Compound	Symmetry	Case	Functional	Result
trigonal Al2GaScO6	P-3m1	uniaxial [0001] strain of +1.5%	PBEsol	atomic volume 10.1 Å3/atom
tetragonal Al3Cr4Hf	P4/mmm	-	PBEsol	net spin moment 1.21 Bohr magnetons per atom
hexagonal AgYSi	P63/mmc	-	r2SCAN	bulk modulus B0 92 GPa
monoclinic Al2Hf2C3	C2/m	-	MACE-MPA-0 (machine-learned potential)	frequency of the lowest Γ-point optical mode (negative values denote imaginary frequencies) 90.35 cm⁻¹